First-principles data

Compound  System  Theory  Remark  Energy released on adsorbing a free atom from vacuum (positive if exothermic) [eV]
a single Ag adatom on bare TiN(100)  unreacted with the surface  r²SCAN+rVV10  this method missed its lab check  1.57
a single Ag adatom on bare Si(100), with buckled dimers (p(2×2))  unreacted with the surface  r²SCAN+rVV10  this method missed its lab check; may include a change of the surface itself  2.79
a single In adatom on α-cristobalite SiO2(101) with 4.9 F per nm²  unreacted with the surface  r²SCAN+rVV10  this method missed its lab check  0.29